Simulation summary

At the HSE06 ΔSCF on r²SCAN+rVV10 geometries level, an O atom (in C9H21O3Ti; bonded to C and Ti) of the adsorbed product of the step Ti(OiPr)4 → Ti(OiPr)3* + OiPr* on bare monoclinic HfO2(-111) (coverage 0.76 per nm²) (remark: its lab check passed, but had no case like this; the product may have lower forms) shows a core-level O 1s binding energy (from the vacuum level of the adsorbate-free surface, calibrated to one measured line) of 536.68 eV and a core-level O 1s binding-energy shift (relative to the substrate's own line) of 1.20 eV.